First-principles data

Within optB86b-vdW, TlRu11O47I (No. 1) is found to have a volume of 16.0 Å³/atom.

Within r2SCAN meta-GGA, TiNiSi-type NiMnSi is found to have a volume of 12.0 Å³/atom.

Within r2SCAN meta-GGA, Be2BPN4 (Pc) is found to have a volume of 7.3 Å³/atom.

TaTi3C4 (No. 12) was studied in r2SCAN meta-GGA, where its volume equals 10.4 Å³/atom.

Ni12Co17 (No. 217) was studied in r2SCAN meta-GGA, where its volume equals 10.8 Å³/atom.

Mg3B14C6N8 (No. 147) was studied in r2SCANh, where its volume equals 9.4 Å³/atom.

Within r2SCAN+rVV10, BeZn2CdTe4 (No. 82) is found to have a volume of 28.1 Å³/atom.

Within r2SCAN+U, Pd5Ni2O12 (No. 10) is found to have a volume of 11.8 Å³/atom.